* HfNb2P [Cmcm]: PET-OMat-S (machine-learned potential) shear modulus (Hill average) 83.98 GPa, Young's modulus (Hill average) 215.8 GPa, Poisson's ratio (Hill average) 0.285, longitudinal speed of sound in a polycrystal 5.469 km/s, transverse speed of sound in a polycrystal 3.001 km/s, elastic Debye temperature 382.9 K